First-principles data

DFT-PBEsol predicts that double perovskite barium magnesium tungstate (-1.6% equibiaxial strain in (001)) has a strain energy E_s of 5.742 meV atom⁻¹ and an average in-plane stress (tensile positive) of -4.254 GPa.
DFT-r2SCAN gives ordered Cd0.25Zn0.75S0.5Te0.5 (space group #115) (remark: doubtful: it includes the strain energy of another functional's geometry) a formation energy from the elements of -0.68 eV per atom.